DFT results

- silicon tantalum aluminum oxynitride glass (Si0.51Ta0.32Al0.17O1.148N0.618): a learned potential ρ 4.567 g/cc, atomic density (N) 73.276 atoms/nm³, coordination number averaged over all cations 4.380
- In0.57Al0.35Zn0.08O1.46 glass: r²SCAN+rVV10 (remark: a learned potential made the glass) ρ 5.742 g/cc, elastic modulus 120.661 GPa, average number of nearest neighbors per cation 5.171, average bond distance 2.043 angstrom, formation energy per atom (E_form) -2.279 eV atom⁻¹
- Se0.59Sb0.22As0.19 glass: r²SCAN+rVV10 (remark: a learned potential made the glass) ρ 4.87 g/cc
- Si0.65Ge0.24Zr0.11Ox glass: r²SCAN+rVV10 (remark: a learned potential made the glass) ρ 2.817 g/cc, elastic modulus 63.868 GPa, average number of nearest neighbors per cation 4.154, average bond distance 1.707 angstrom, formation energy per atom (E_form) -2.722 eV atom⁻¹
- non-crystalline Co0.82B0.18: r2SCAN (remark: a learned potential made the glass) ρ 8.42 g/cc
- Se0.57Ge0.27S0.16 glass: r²SCAN+rVV10 (remark: a learned potential made the glass) ρ 3.802 g/cc, elastic modulus 13.795 GPa, average coordination number 2.543, average bond distance 2.340 angstrom, formation energy per atom (E_form) -0.179 eV atom⁻¹
- Al0.69Si0.23La0.08O1.62 glass: r²SCAN+rVV10 (remark: a learned potential made the glass) ρ 3.242 g/cc, elastic modulus 110.960 GPa, average number of nearest neighbors per cation 4.556, average bond distance 1.853 angstrom, formation energy per atom (E_form) -3.184 eV atom⁻¹
- GaInSnOx glass (Ga:In:Sn = 36:33:31): r²SCAN+rVV10 (remark: a learned potential made the glass) ρ 6.24 g/cc
- Si0.55Mg0.4Y0.05O1.58 glass: r²SCAN+rVV10 (remark: a learned potential made the glass) ρ 2.858 g/cc, elastic modulus 91.437 GPa, average number of nearest neighbors per cation 4.408, average bond distance 1.847 angstrom, formation energy per atom (E_form) -3.027 eV atom⁻¹
- amorphous In87Hf13 oxide: r²SCAN+rVV10 (remark: a learned potential made the glass) ρ 7.287 g/cc, elastic modulus 121.586 GPa, average number of nearest neighbors per cation 5.791, average bond distance 2.156 angstrom, formation energy per atom (E_form) -2.071 eV atom⁻¹
- indium tin oxide glass (Sn/(In+Sn) = 0.1): r²SCAN+rVV10 (remark: a learned potential made the glass) ρ 6.857 g/cc, elastic modulus 112.836 GPa, average number of nearest neighbors per cation 5.646, average bond distance 2.149 angstrom, formation energy per atom (E_form) -1.777 eV atom⁻¹
- zirconium barium oxynitride glass (Zr0.75Ba0.25O1.43N0.214): r²SCAN+rVV10 (remark: a learned potential made the glass) ρ 5.41 g/cc
- Ge0.44Se0.36Sb0.2 glass: r²SCAN+rVV10 (remark: a learned potential made the glass) ρ 5.13 g/cc
- amorphous Hf56La35Si9 oxide: r²SCAN+rVV10 (remark: a learned potential made the glass) ρ 7.67 g/cc
- Te0.51As0.26Si0.23 glass: r²SCAN+rVV10 (remark: a learned potential made the glass) ρ 4.65 g/cc
- amorphous SrTiO3: r²SCAN+rVV10 (remark: a learned potential made the glass) ρ 4.16 g/cc